Mo4S5Se3 [P3m1], +1% equibiaxial strain in (0001) / PBE+D3(BJ) / effective mass of electrons 0.62 m_0
In3AlN4 [Cmmm] / PBE (remark: doubtful: the gap is so narrow that the bands may be inverted) / effective mass of electrons 0.10 m_0
rosiaite-type lead metaantimonate / r2SCAN / effective mass of electrons 0.41 m_0
Ba2ZrHfO6 [Fm-3m] / r2SCAN / effective mass of electrons 0.51 m_0